DFT results

formula & space group & theory & linear specific heat coefficient including spin-orbit effects [mJ/(mol K²)] \\
\hline
Nb6InSb & Pm-3, cubic & PBEsol with the coupling to phonons, with spin-orbit coupling & 60.40 \\